{"compound": "PdTeSe(010) slab", "space_group": "C2/m", "system": "4.0 Å thin film", "method": "GGA-PBE", "mean nearest-neighbour (NN) spacing [Å]": 2.520, "z_max − z_min of the slab's atomic positions [Å]": 2.610, "min. internuclear distance [Å]": 2.483}
{"compound": "GeBi2Se2Te2", "space_group": "R3m", "system": "free-standing 2D crystal, number of layers: 2", "method": "rev-vdW-DF2", "mean nearest-neighbour (NN) spacing [Å]": 2.943, "thickness d from the bottommost to the topmost atom [Å]": 24.42, "mean interlayer spacing ⟨d⟩ [Å]": 13.55}
{"compound": "zinc-blende AlP(110) slab", "system": "15.5 Å thin film", "method": "GGA-PBEsol", "mean nearest-neighbour (NN) spacing [Å]": 2.348, "z_max − z_min of the slab's atomic positions [Å]": 13.91, "min. internuclear distance [Å]": 2.320}
{"compound": "Ga2PBr", "system": "free-standing 2D crystal", "method": "GGA-PBEsol", "mean nearest-neighbour (NN) spacing [Å]": 2.444, "thickness d from the bottommost to the topmost atom [Å]": 8.698, "unit-cell edge length a [Å]": 3.578, "b [Å]": 4.905, "mean nearest-neighbour (NN) distance of gallium for a coordination number of 4 [Å]": 2.480}
{"compound": "GdCl3", "space_group": "P63/m", "system": "(0001) surface, 6.1 Å film", "method": "GGA-PBE", "mean nearest-neighbour (NN) spacing [Å]": 2.724, "z_max − z_min of the slab's atomic positions [Å]": 4.590, "min. internuclear distance [Å]": 2.664}
{"compound": "Sc2ZnAl(110) slab", "space_group": "Fm-3m", "system": "7.1 Å thin film", "method": "GGA-PBEsol", "mean nearest-neighbour (NN) spacing [Å]": 2.837, "z_max − z_min of the slab's atomic positions [Å]": 4.917, "min. internuclear distance [Å]": 2.781}
{"compound": "SrCuFeO3(010) slab", "space_group": "Amm2", "system": "5.9 Å thin film", "method": "GGA-PBEsol", "mean nearest-neighbour (NN) spacing [Å]": 1.948, "z_max − z_min of the slab's atomic positions [Å]": 4.246, "min. internuclear distance [Å]": 1.762}
{"compound": "Ni2GaAs(010) slab", "space_group": "Pmc21", "system": "17.4 Å thin film", "method": "GGA-PBE", "mean nearest-neighbour (NN) spacing [Å]": 2.347, "z_max − z_min of the slab's atomic positions [Å]": 15.71, "min. internuclear distance [Å]": 2.251}
{"compound": "ScGaO3(11-20) slab", "space_group": "R3c", "system": "7.7 Å thin film", "method": "GGA-PBEsol", "mean nearest-neighbour (NN) spacing [Å]": 1.901, "z_max − z_min of the slab's atomic positions [Å]": 6.799, "min. internuclear distance [Å]": 1.812}
{"compound": "IrO2(110) slab", "space_group": "P42/mnm", "system": "12.6 Å thin film", "method": "GGA-PBEsol", "mean nearest-neighbour (NN) spacing [Å]": 1.950, "z_max − z_min of the slab's atomic positions [Å]": 11.91, "min. internuclear distance [Å]": 1.926}
{"compound": "Hf4ZrN5", "space_group": "Immm", "system": "(010) surface, 4.5 Å film", "method": "GGA-PBE", "mean nearest-neighbour (NN) spacing [Å]": 2.223, "z_max − z_min of the slab's atomic positions [Å]": 2.452, "min. internuclear distance [Å]": 2.183}
{"compound": "TaSiC2", "space_group": "R3m", "system": "(11-20) surface, 9.6 Å film", "method": "GGA-PBE", "mean nearest-neighbour (NN) spacing [Å]": 1.916, "z_max − z_min of the slab's atomic positions [Å]": 8.210, "min. internuclear distance [Å]": 1.810}
{"compound": "Sn7S2Se5(100) slab", "space_group": "C2/m", "system": "8.4 Å thin film", "method": "GGA-PBEsol", "mean nearest-neighbour (NN) spacing [Å]": 2.723, "z_max − z_min of the slab's atomic positions [Å]": 6.870, "min. internuclear distance [Å]": 2.575}
{"compound": "TiSe", "space_group": "Pnma", "system": "(100) surface, 12.8 Å film", "method": "GGA-PBEsol", "mean nearest-neighbour (NN) spacing [Å]": 2.537, "z_max − z_min of the slab's atomic positions [Å]": 12.49, "min. internuclear distance [Å]": 2.500}
{"compound": "Ta2NbC3(110) slab", "space_group": "I4/mmm", "system": "9.0 Å thin film", "method": "GGA-PBE", "mean nearest-neighbour (NN) spacing [Å]": 2.140, "z_max − z_min of the slab's atomic positions [Å]": 6.842, "min. internuclear distance [Å]": 2.053}
{"compound": "TlGaTeS", "space_group": "R3m", "system": "free-standing 2D crystal, number of layers: 1", "method": "PBE+D3(BJ)", "mean nearest-neighbour (NN) spacing [Å]": 2.604, "thickness d from the bottommost to the topmost atom [Å]": 5.269, "unit-cell edge length a [Å]": 3.957}
{"compound": "L12 NbCo3(111) slab", "system": "4.1 Å thin film", "method": "GGA-PBEsol", "mean nearest-neighbour (NN) spacing [Å]": 2.422, "z_max − z_min of the slab's atomic positions [Å]": 2.012, "min. internuclear distance [Å]": 2.419}
{"compound": "CoNi(10-10) slab", "space_group": "R-3m", "system": "4.2 Å thin film", "method": "GGA-PBEsol", "mean nearest-neighbour (NN) spacing [Å]": 2.345, "z_max − z_min of the slab's atomic positions [Å]": 3.206, "min. internuclear distance [Å]": 2.324}
{"compound": "PdPtS2", "system": "(100) film, about 9 Å thick ({101} on the underlying tetragonal axes), with Se for the outermost S", "method": "GGA-PBE", "mean nearest-neighbour (NN) spacing [Å]": 2.324, "thickness d from the bottommost to the topmost atom [Å]": 7.987, "minimum distance d_min from a substitution site to any atom in the rest of the slab [Å]": 2.398}
{"compound": "PbFCl-type BaFI(100) slab", "system": "9.2 Å thin film", "method": "GGA-PBEsol", "mean nearest-neighbour (NN) spacing [Å]": 2.875, "z_max − z_min of the slab's atomic positions [Å]": 7.294, "min. internuclear distance [Å]": 2.543}
{"compound": "Sn4P3(10-11) slab", "space_group": "R-3m", "system": "3.5 Å thin film", "method": "GGA-PBE", "mean nearest-neighbour (NN) spacing [Å]": 2.675, "z_max − z_min of the slab's atomic positions [Å]": 2.829, "min. internuclear distance [Å]": 2.643}
{"compound": "ordered Ge0.5Si0.5O2(001) slab", "space_group": "P21", "system": "7.0 Å thin film", "method": "GGA-PBEsol", "mean nearest-neighbour (NN) spacing [Å]": 1.627, "z_max − z_min of the slab's atomic positions [Å]": 6.553, "min. internuclear distance [Å]": 1.621}
{"compound": "ScCuP2(100) slab", "space_group": "P4/nmm", "system": "3.6 Å thin film", "method": "GGA-PBE", "mean nearest-neighbour (NN) spacing [Å]": 2.365, "z_max − z_min of the slab's atomic positions [Å]": 2.966, "min. internuclear distance [Å]": 2.294}
{"compound": "monoclinic HfO2(010) slab", "system": "5.2 Å thin film", "method": "GGA-PBE", "mean nearest-neighbour (NN) spacing [Å]": 1.981, "z_max − z_min of the slab's atomic positions [Å]": 4.148, "min. internuclear distance [Å]": 1.935}